We ran r²SCAN+rVV10 on Cu1 Rb2 S4 Ta1 (#70) and found that its rubidium phonon band centre is 69 cm-1, its copper phonon band centre is 132 cm-1, its tantalum phonon band centre is 155 cm-1 and its sulfur phonon band centre is 241 cm-1.

When Al2 Ca5 P6 (#55) is calculated with r²SCAN, the static k value is 15.6.

We ran r²SCAN on Al1 Gd3 Mn1 S7 (#173) (at T = 300 K) and found that its cubic anharmonic force as a percentage of the harmonic force at classical thermal displacements is 17, its percentage of the inverse lifetime of heat-carrying phonons due to four-phonon collisions is 5 and its percentage of lattice thermal conductivity from wave-like tunnelling is 12.

We ran r²SCAN with spin–orbit coupling on p-type transport in wurtzite-derived BeSiN₂ and found that its maximum PF/τ at 300 K is 17 ×10¹⁰ W/(m K² s), its maximum PF/τ at 600 K is 45 ×10¹⁰ W/(m K² s) and its maximum PF/τ at 900 K is 68 ×10¹⁰ W/(m K² s).

When Au1 Cl4 Cs1 (#15) is calculated with r²SCAN with spin–orbit coupling, the S (undoped, highest-σ direction, 900 K) is -540 μV/K, the undoped Seebeck coefficient along the second-best conducting direction at 900 K is 233 μV/K and the 900 K undoped thermopower along the axis of third-highest σ is 566 μV/K.

When electrons in SrSi2 (P4332) is calculated with HSE06 with spin–orbit coupling, the 300 K Seebeck coefficient when doped to 1e+18 carriers per cubic centimeter is 105 μV/K, the 300 K Seebeck coefficient when doped to 1e+19 carriers per cubic centimeter is 51 μV/K, the 300 K Seebeck coefficient when doped to 1e+20 carriers per cubic centimeter is -182 μV/K and the 300 K Seebeck coefficient when doped to 1e+21 carriers per cubic centimeter is -52 μV/K.

We ran HSE on Sr3La4O9 (Cc) and found that its electronic contribution to the dielectric constant is 3.96, its index of refraction (n) is 1.99, its Δn is 0.010, its sub-bandgap reflectance is 0.110 and its electronic polarisability is 30.9 Å³ per formula unit.

We ran HSE06 with spin–orbit coupling on electrons in CaGaAlSe4 (P4/nbm) and found that its 300 K Seebeck coefficient when doped to 1e+18 carriers per cubic centimeter is -448 μV/K, its 300 K Seebeck coefficient when doped to 1e+19 carriers per cubic centimeter is -262 μV/K, its 300 K Seebeck coefficient when doped to 1e+20 carriers per cubic centimeter is -113 μV/K and its 300 K Seebeck coefficient when doped to 1e+21 carriers per cubic centimeter is -48 μV/K.